DFT results

Formula & Symmetry & Case & Method & Remark & Result & experimental value \\
\hline
K$_{3}$RbCd$_{2}$Cl$_{4}$Br$_{4}$ & Amm2 & - & vdW-DF-cx & doubtful: it includes the strain energy of another functional's geometry & formation energy per atom -1.81 eV atom⁻¹ & - \\
Si$_{5}$C$_{3}$ & P3m1 & (11$\bar{2}$0)-oriented surface, 4.8 Å thin film & non-SCC DFTB (tight binding) & - & surface formation energy 1.40 J/m² & - \\
Pt$_{3}$Si & C2/m & - & vdW-DF2 & - & near-Fermi-level density of states (DOS, window half-width ≈ 0.2 eV) 0.210 states/eV per atom & - \\
Sn$_{4}$PtS$_{8}$Se$_{2}$ & P3m1 & As$_\text{Se}$ center (next to 3 Pt), 1 out of 6 & SCAN+rVV10 & doubtful: it includes the strain energy of another functional's geometry & substitution energy E$_{sub}$ 0.76 eV & - \\
TiB2 & P-3m1 & Zr substituting for Ti, 1 in 18 & vdW-DF3-opt2 & - & substitution energy E$_{sub}$ 0.65 eV & - \\
ZrV2O7 & Pa-3 & - & hybrid DFT (HSE06) & - & formation energy per atom -2.81 eV atom⁻¹ & - \\
VIr$_{3}$In$_{2}$ & P4/mmm & - & PET-MAD-S 1.6 (machine-learned potential) & - & V/N 15.9 Å3/atom & - \\
FePtAu$_{4}$ & C2/m & - & EAM (force field) & - & Debye temperature from elastic constants 198.9 K & - \\
Ga$_{3}$Al$_{2}$N$_{4}$P & Cm & Ge$_\text{Ga}$ center (next to 4 N), 1 out of 9 & DFT (r2SCAN) & - & near-Fermi-level density of states (DOS, window half-width ≈ 0.4 eV) 0.115 states/eV per atom & - \\
Li$_{2}$ZnSi & P6$_{3}$/mmc & (0001)-oriented surface, 16.3 Å thin film & DFT-LDA & - & WF 2.13 eV & - \\
Ru$_{5}$Co$_{3}$ & P3m1 & (11$\bar{2}$0)-oriented surface, 4.0 Å thin film & DFT (PBEsol) & - & net spin moment 0.67 Bohr magnetons per atom & - \\
Pd$_{5}$Ag & P4/mmm & - & DFT-LDA & - & near-Fermi-level density of states (DOS, window half-width ≈ 0.2 eV) 1.763 states/eV per atom & - \\
TaNiCu & P-6m2 & (11-20) surface, 10.3 Å film & WC & - & near-Fermi-level density of states (DOS, window half-width ≈ 0.2 eV) 0.908 states/eV per atom & - \\
Ce$_{2}$Mn$_{3}$FeGe$_{4}$ & C222 & - & DFT (PBEsol) & - & V/N 16.4 Å3/atom & - \\
Hg$_{3}$ZrS$_{2}$Cl$_{6}$ & P2$_{1}$/c & Au$_\text{Hg}$ center (site 1 of 2), 1 out of 6 & hybrid DFT (HSE06) & doubtful: the run may have ended in a false, metastable or unconverged electronic or spin state & calculated largest E$_{g}$ near the Fermi energy 2.381 eV; calculated HOMO-LUMO gap 0.000 eV; total magnetization of the cell 0.000 Bohr magnetons; maximum site-projected spin moment 0.000 Bohr magnetons & - \\
SrO3 & Aea2 & - & sX-LDA & - & calculated band gap 4.55 eV & - \\
Mg2Rh5B2Ge & P4/mbm & Ga substituting for Ge, 1 in 4 & optB88-vdW & doubtful: it includes the strain energy of another functional's geometry & substitution energy E$_{sub}$ -0.40 eV & - \\
chalcopyrite zinc tin phosphide & I$\bar{4}$2d & Br$_\text{P}$ center, dopant: Br, 25% & DD-r²SCANH & - & calculated largest E$_{g}$ near the Fermi energy 0.686 eV; calculated HOMO-LUMO gap 0.686 eV & undoped ZnSnP2 (chalcopyrite, I-42d): band gap 1.45 eV \\
Zr$_{3}$TiSeTe$_{7}$ & P3m1 & Se$_\text{Te}^{0}$ center (site 7 of 7), 36 atoms per supercell & r²SCAN+D3(BJ) & - & near-Fermi-level density of states (DOS, window half-width ≈ 0.4 eV) 0.381 states/eV per atom & - \\
MgHf$_{2}$Zr & P4mm & (110)-oriented surface, 6.6 Å thin film & PET-OMAD-S (machine-learned potential) & - & surface formation energy 1.52 J/m² & - \\
L12 Fe3Ga & Pm-3m & (311) surface, 5.4 Å film & r²SCAN+rVV10 & - & WF 4.37 eV & - \\
YSc4 & I4/m & (110) surface, 10.4 Å film & DFT (PBEsol) & - & surface formation energy 1.37 J/m² & - \\
In$_{3}$P$_{2}$As & P$\bar{4}$m2 & Fe$_\text{In}$ center (site 2 of 3), 1 out of 24 & DD-r²SCANH & doubtful: the run may have ended in a false, metastable or unconverged electronic or spin state & total magnetization of the cell 3 Bohr magnetons; maximum site-projected spin moment 3.145 Bohr magnetons & - \\
tungsten tetrachloride & C2/m & Te$_\text{Cl}$ center (site 1 of 3), 1 out of 24 & hybrid DFT (HSE06) & doubtful: it includes the strain energy of another functional's geometry & substitution energy E$_{sub}$ 0.96 eV & - \\
Sc4GaAl3N8 & Cm & P substituting for N (site 6 of 8), 1 in 24 & DD-r²SCANH & - & calculated largest E$_{g}$ near the Fermi energy 4.265 eV; calculated HOMO-LUMO gap 4.265 eV & - \\
ZrCuAl & P$\bar{6}$2m & - & r²SCAN+D3(BJ)-ATM & - & V/N 16.3 Å3/atom & - \\
HoAu$_{2}$ & I4/mmm & - & DFT (PBEsol) & doubtful & formation energy per atom -0.80 eV atom⁻¹ & - \\
ordered PtS$_{0.75}$Te$_{1.25}$ & P3m1 & Se$_\text{Te}$ center (site 2 of 5), 1 out of 20 & rVV10 & - & near-Fermi-level density of states (DOS, window half-width ≈ 0.4 eV) 0.391 states/eV per atom & - \\
Mn$_{6}$SiGeC$_{2}$ & I$\bar{4}$2m & - & DFT (r2SCAN) & doubtful & energy relative to the composition-weighted average of Mn$_{3}$GeC and Mn$_{3}$SiC in their I4/mcm forms 0.536 meV per atom & - \\
La$_{5}$YSb$_{6}$ & C2/m & (010)-oriented surface, 20.4 Å thin film & PET-OMAD-S (machine-learned potential) & - & surface formation energy 0.77 J/m² & - \\
IrPdCuGa & F$\bar{4}$3m & V$_\text{Ga}^{0}$ center, 32 atoms per supercell & DFT (r2SCAN) & - & near-Fermi-level density of states (DOS, window half-width ≈ 0.4 eV) 0.605 states/eV per atom & - \\
Ca$_{2}$MnI$_{6}$ & P$\bar{3}$1m & isolated sheet, number of layers: 1 & rVV10 & - & net spin moment 0.56 Bohr magnetons per atom & - \\